crystal	space group	case	functional	remark	result
BOC(CH$_3$)(CHC(CH$_3$)(O)) on the (0001) surface of ruthenium	-	-	rev-vdW-DF2	some starts fell apart, so it may be short-lived	net Bader charge of the adsorbate -0.53 e; ΔWF on adsorption, 1.02 nm² per adsorbate -0.58 eV; highest unscaled harmonic adsorbate frequency ω$_{max}$ 3039 cm-1
bare RuAl(110)	-	surface Ru atom (bonded to 6 Al and 4 Ru, and to C and O of the adsorbate; 0.1 Å above the adsorbate-free surface's top heavy atom) beside reacted HCOOH (split into CHO2 (on Al and Ru) and H (on Ru)), coverage 1.00 per nm²	r2SCAN+rVV10	other products may be lower	minimum bond distance r$_{min}$(Ru–Al) 2.52 Å; longest Ru–Al bond length 2.70 Å; minimum Ru–Ru bond length 2.89 Å; maximum Ru–Ru bond length 3.09 Å; distance from surface Ru to the bonded C atom of the adsorbate 2.29 Å; distance from surface Ru to the bonded O atom of the adsorbate 2.31 Å
amorphous multicomponent oxide with In, Ga and Zn cations in a mole ratio of 10:1:1	-	O atom (bonded to 4 In; 3.55 Å from the defect) at an O vacancy holding one H (charge -1; as H on metal; the missing O was bonded to 3 In; nearest metals Ga at 1.6 Å, In at 2.1 Å, In at 2.1 Å, In at 2.2 Å and In at 3.9 Å)	DFT (r2SCAN)	such values missed their lab check; a learned potential made the glass; it may ionize in a larger cell; metals trap two of the electrons, and in HSE06 such forms are almost never as stable as charge +1	¹⁷O C_Q 2.51 MHz; electric-field-gradient (EFG) asymmetry η 0.23
the gas-phase dissociative electron attachment e⁻ + Ru(EtCp)(CO) → Ru(CO) + EtCp⁻	-	-	PBE0-D3(BJ)//ωB97X-D3(BJ)	not checked against measurements	reaction threshold energy from thermochemistry at 0 K 1.88 eV
Al(N(CH3)2)2Cp adsorbed on Al-terminated θ-CuAl2(001)	-	-	RPBE//rev-vdW-DF2	the same calculation in rev-vdW-DF2 missed its lab check	formation energy E$_f$ with respect to Al(N(CH$_3$)$_2$)2Cp(g) -0.99 eV; reaction energy to form it from solid aluminum and gaseous CH$_4$, NH$_3$ and H$_2$ 9.97 eV
V_O defect in the interface region of a-Al$_2$O$_3$ on a-InGaZnO$_4$	-	3-coordinated site (all Al) in amorphous Al$_2$O$_3$, 4.2 Å away from interface 2	HISS	one site in one model; one charge is only metastable; not converged with the cell's size; the same calculation in HSE06 missed its lab check	(+1/0) charge transition level above the VBM of amorphous InGaZnO$_4$ 4.66 eV
Ar–Ru pair (neutral atoms, isolated)	-	lowest electronic state found, head-on collision, vs. center-of-mass energy	scalar-relativistic MP2	not checked against measurements	r$_{min}$ at 3000 eV 0.3854 Å
initially bare bixbyite In2O3(111), after replacing 3.4 O per nm² by 2 F each	-	1.78 nm² cell	r2SCAN+rVV10	a rebuilt layer, which a real surface needn't reach	modification-induced vacuum level shift, measured against the potential deep inside the slab 0.61 eV
an isolated pair of neutral Ti and Rh atoms	-	lowest electronic state found, the interaction energy over the bare nuclei's repulsion	scalar-relativistic r2SCAN	not checked against measurements	screening function χ at an internuclear separation of 0.6 Å 0.0401; screening function χ at an internuclear separation of 0.7 Å 0.0261; screening function χ at an internuclear separation of 0.8 Å 0.0168
α-Ga$_2$O$_3$	-	cobalt in an interstitial position (Co$_{i}$), at the chemical-potential limit giving the lowest formation energy, Δμ(Co) = 0 eV (elemental reference)	r2SCAN with HSE06 band edges	a lower state may be missing; an unsure finite-size correction; not checked against measurements	defect formation energy at the valence band maximum (q = +4) -6.49 eV; defect formation energy at the valence band maximum (q = +3) -6.14 eV; formation energy (E$_F$ = E$_g$/2) 0.81 eV
Ta at the Σ11 (113)[1-10] symmetric tilt grain boundary in fcc Rh	-	one solute atom per 0.84 nm²	DFT (r2SCAN)	not checked against measurements	free surface segregation energy E$_{seg}$ (bulk Rh substitutional reference, most stable site on either fracture surface, exothermic negative) -0.07 eV
gas-phase reaction RhCp(C2H4)(CO) → RhCp(C2H4) + CO	-	-	a collision-limit estimate on ωB97M-V//PBE0-D3(BJ)	not checked against measurements	log10 of an upper bound on the high-pressure rate constant in s⁻¹ at 200 °C -2.9; log10 of an upper bound on the high-pressure rate constant in s⁻¹ at 300 °C 0.7; log10 of an upper bound on the high-pressure rate constant in s⁻¹ at 400 °C 3.3
clean molybdenum (110) versus OH-terminated amorphous SiO$_2$ (4.1 OH/nm²)	-	initial uptake of MoCl5 after the inhibitor tris(dimethylamino)(methyl)silane (100 Pa; a layer with a one-molecule gap in each cell wherever it stays), p$_{precursor}$ = 10 Pa	transition-state theory on r2SCAN+rVV10 (no better than guessing on published processes)	this method missed its lab check on sticking probabilities; first steps on ideal surfaces, not a film's selectivity; one patch of a glass that a learned potential made; the slab has a lower form; this approach missed its lab check on selectivity; uptake on Mo(110) may be too high; uptake on SiO2 is rough	log10[uptake rate on Mo(110) / uptake rate on SiO$_2$] at 250 °C 0.8; log10[uptake rate on Mo(110) / uptake rate on SiO$_2$] at 400 °C 1.7
zinc-blende InAs	F-43m	Be on In's site, charge -1, no free-carrier scattering, 1e20 defects/cm³	HSE06 (partly with r2SCAN force constants) + T-matrix and Boltzmann transport	the same calculation in r2SCAN missed its lab check on dopants that give free carriers	lattice thermal conductivity at 300 K with defect scattering from the mass difference only 21.1 W m-1 K-1
gas-phase reaction cyclo[C(CH2CH3)(SiI3)CHCHCHCH] → cyclo[C(CH2CH3)(SiI2)CHCHCHCH] + I	-	-	ωB97M-V//PBE0-D3(BJ)	not checked against measurements	reaction enthalpy at 298 K 285.0 kJ mol⁻¹
conversion of adsorbed cyclo[C(C)CCHCHCH] to adsorbed CCHCHCHCC on NiAl(110) terminated by both Al and Ni	-	-	harmonic transition-state theory on rev-vdW-DF2	this method missed its lab check on barriers	log10 k$_{fwd}$ (s⁻¹) at 200 °C 7.1; log10 k$_{fwd}$ (s⁻¹) at 300 °C 8.3; log10 k$_{fwd}$ (s⁻¹) at 400 °C 9.1; log10(k$_{rev}$/s⁻¹) at 300 °C 8.6
the reaction Mo(CO)4* → Mo(CO)3* + CO* on Mo(111)	-	-	harmonic transition-state theory on RPBE//rev-vdW-DF2	-	log10 k$_{fwd}$ (s⁻¹) at 200 °C 12.9; log10 k$_{fwd}$ (s⁻¹) at 300 °C 12.9; log10 k$_{fwd}$ (s⁻¹) at 400 °C 12.9; log10 of the reverse rate coefficient in s⁻¹ per surface site at 300 °C, for unit coverages of the reacting species 5.8
CCN adsorbed on Si-terminated MnP-type RhSi(011) (axes b < a < c)	-	-	RPBE//rev-vdW-DF2	the same calculation in rev-vdW-DF2 missed its lab check	formation energy relative to CH$_4$(g), NH$_3$(g) and H$_2$(g) 5.53 eV
gaseous Ru(allyl)Br(CO)2	-	name: (allyl)bromodicarbonylruthenium	binary-encounter-Bethe (BEB) theory on Hartree-Fock orbitals with an ωB97M-V threshold	not checked against measurements; Hartree-Fock's electronic state may differ from DFT's	electron-impact TICS at 10 eV 0.401 Å²; electron-impact TICS at 12 eV 1.48 Å²; electron-impact TICS at 15 eV 3.66 Å²; electron-impact TICS at 20 eV 7.50 Å²; electron-impact TICS at 30 eV 13.8 Å²; electron-impact TICS at 50 eV 19.3 Å²
amorphous HfO2 with 6.7 OH per nm², after replacing 5.0 OH per nm² by Cl	-	removal of one surface atom as HfCl4(g), 1.20 nm² cell	HSE06//r2SCAN+rVV10	not checked against measurements; a rebuilt layer, which a real surface needn't reach; an upper bound; one patch of a glass that a learned potential made	energy cost of removal at the easiest site found, with any ligands abstracted from the surface 5.55 eV
low-density amorphous InGaZnO$_4$ (4.75 g/cm³)	-	O atom (bonded to 2 In and 1 Zn at 1.94 to 2.09 Å), quenched, defect-free, sample ID 5	HSE06 on r2SCAN geometries	such values missed their lab check; a learned potential made the glass	¹⁷O C_Q 4.16 MHz
Ta2N	P-31m	W migration by the vacancy mechanism, on Ta's site, paired with a vacancy of Ta	HSE06 on r2SCAN geometries	not checked against measurements; a hybrid on so coarse a k-mesh is unreliable in a metal; activation energies built on it missed their lab check	barrier to migration parallel to the (001) plane 4.00 eV; highest transition-state energy among the impurity hops, referenced to the ground-state impurity–vacancy complex 4.00 eV
the gas-phase dissociation AlCl(NH2)2 → AlCl(NH2) + NH2	-	-	r2SCAN-D4//ωB97X-D3(BJ)	not checked against measurements	ΔE$_{diss}$(0 K) 4.31 eV
single-atom F adsorbate on the Co(0001) facet	-	-	detailed balance with unit sticking on rev-vdW-DF2	this method missed its lab check on binding energies	lg(k$_{des}$/s⁻¹) at T = 200 °C -31.8; lg(k$_{des}$/s⁻¹) at T = 300 °C -23.7; lg(k$_{des}$/s⁻¹) at T = 400 °C -18.1